Computed values

Within r2SCAN+rVV10, the band of the bend of OH bonded to Si (mixed with the Si-O stretch of OH bonded to Si; motion of the slab's own bonds; 3 modes per cell) at the reacting site before the step O-H* + Si(nPr)(OMe)3 → O-Si(nPr)(OMe)2* + MeOH on (101) surface of α-cristobalite SiO₂ with 4.9 Q³ silanols/nm² (1.6 nm² cell) (remark: such values missed their lab check in r2SCAN+rVV10) is found to have an intensity-weighted band center in the harmonic approximation of 984 cm-1.